Calculations on HgMg2SSe2 [P3m1] with r2SCAN+D3(BJ)+SOC yield a hole mass (harmonic mean over directions) of 0.287 m_e.
Calculations on Hg7Se2Te5 [R3m] with r2SCAN yield a volume of 33.8 Å³/atom.
Calculations on La2Pd2PBiO2 [P4mm] with SevenNet-0 (machine-learned potential) (remark: doubtful: it relaxed to a cell whose proportions differ from the given one's by over 8%) yield a shear modulus (Hill average) of 21.82 GPa, a Young's modulus (Hill average) of 58.06 GPa, an elastic constant C11 of 102.7 GPa, an elastic constant C12 of 53.55 GPa, an elastic constant C13 of 40.42 GPa and an elastic constant C33 of 62.73 GPa.
With PBEsol, we obtain for TaV3Ga2C2 [P3m1] an energy of formation of -0.58 eV/atom.
With vdW-DF3-opt2, we obtain for Rb2ZrClI3Br2 [Cm] (+3% uniaxial strain along [001]) a volume of 37.2 Å³/atom.
With HSE06, we obtain for Nb2Mn [I4/mcm] (remark: without LO-TO splitting) a top optical phonon of 319 cm-1.
With PBEsol, we obtain for ordered K0.5Li1.5O [Pn-3m] a mean electronic relative permittivity of 3.329, a long-wavelength refractive index (mean over directions) of 1.824 and a birefringence (extraordinary less ordinary index) of 0.000.
With HSE06, we obtain for Cs2TiF6 [P-3m1] (on the lattice of Cs2HfF6) a theoretical smallest direct gap of 7.284 eV.
With PET-OMat-S (machine-learned potential), we obtain for MnAl5 [P-62m] (+0.5% biaxial strain in the (0001) plane) a volume of 14.5 Å³/atom.
Calculations on chalcopyrite CuGaS2 (-3% [110] uniaxial strain, lateral dimensions fixed) with LDA yield an energy relative to the unstrained cell of 8.402 meV/atom and a uniaxial stress, positive in tension of -5.034 GPa.
Calculations on AgPb2Br5 [C2/c] (under 0.5 GPa pressure) with PBEsol (remark: without LO-TO splitting) yield a top optical phonon of 140 cm-1.
Calculations on BaSrZr2O6 [Imm2] with HISS yield a theoretical smallest direct gap of 5.955 eV.
Calculations on CaPtPb2O6 [Cmmm] with r2SCAN+SOC yield a volume of 14.1 Å³/atom.
With HSE06+D3(BJ), we obtain for InAlSe3 [C2/m] (under 3 GPa pressure) a volume of 23.5 Å³/atom.
Calculations on Nb2Mn3Sn [R-3m] with PBEsol yield a lowest optical phonon at the zone centre (negative if imaginary) of 83.21 cm⁻¹.
With PBEsol, we obtain for NiAs-type IrSb (under uniaxial strain of +2.4% in the [1-100] direction) a mean transverse strain of -0.897 %.
With OFR2, we obtain for SrSbBiO6 [P312] (-1.5% uniaxial strain along [11-20]) a volume of 15.2 Å³/atom.
With GAM, we obtain for CrAl4 [Im-3m] (remark: doubtful: the gap is so narrow that the bands may be crossed or inverted) a theoretical smallest direct gap of 0.234 eV.
Calculations on TiTeSe2S2 [P-1] (on the lattice of HfTeSe2S2) with rVV10 yield a lowest optical phonon at the zone centre (negative if imaginary) of -118.9 cm⁻¹.
With rVV10, we obtain for Sn4TiS4Se6 [P3m1] (biaxially strained by +0.75% in the (0001) plane) a volume of 25.1 Å³/atom.
With optB86b-vdW, we obtain for ordered ZrS0.5SeTe0.5 [P3m1] an energy of formation of -1.34 eV/atom.
With PET-OMat-S (machine-learned potential), we obtain for Ti2LiAl3 [Cmmm] a shear modulus (Hill average) of 55.15 GPa, a Young's modulus (Hill average) of 136.4 GPa, a Poisson's ratio (Hill average) of 0.236, a longitudinal speed of sound in a polycrystal of 7.083 km/s, a transverse speed of sound in a polycrystal of 4.162 km/s and an elastic Debye temperature of 545.5 K.
With optB88-vdW, we obtain for Al5P2Sb3 [Imm2] a theoretical smallest direct gap of 0.908 eV.
With r2SCAN, we obtain for Sc2Ti2O7 [C2/m] (on the lattice of Sc2Si2O7) a theoretical band gap of 4.19 eV.
With HSE06, we obtain for Cs2AuAs [Cmcm] (under 6 GPa pressure) a theoretical smallest direct gap of 1.292 eV.
With HSE06, we obtain for KPbSeI [R3m] a theoretical band gap of 2.79 eV.
Calculations on Ba2ScO4 [I4/mmm] with PBEsol yield a lowest optical phonon at the zone centre (negative if imaginary) of 83.41 cm⁻¹.
Calculations on Ga3BN2P2 [P-4m2] with LDA (remark: doubtful: the gap is so narrow that the bands may be inverted) yield a hole mass (harmonic mean over directions) of 0.248 m_e.
With HSE06, we obtain for ordered Cd0.5Hg0.25Zn0.25Se0.75S0.25 [Pmm2] (biaxially strained by -2.4% in the (001) plane) a lowest optical phonon at the zone centre (negative if imaginary) of 24.82 cm⁻¹.
Calculations on ordered CdS0.5Se0.25Te0.25 [R3m] with r2SCAN0+SOC yield a volume of 28.2 Å³/atom.
With r2SCAN, we obtain for Mg2TiAl [P4/mmm] (same cell size and shape as Mg2TiSn) a mean distance to the nearest neighbour of 2.991 Å and a mean distance from the Al site to its 12 nearest neighbours of 3.035 Å.
Calculations on Ta2O5 [Pmmn] with r2SCAN yield a lattice constant a of 3.836 Å, a lattice constant b of 13.01 Å, a lattice constant c of 3.875 Å, a density of 7.590 g/cm³, a mean distance to the nearest neighbour of 1.902 Å and a shortest distance from O to its first shell of neighbours of 1.860 Å. As measured, Ta2O5 (rhombic) has a density of 8.2 g/cm³.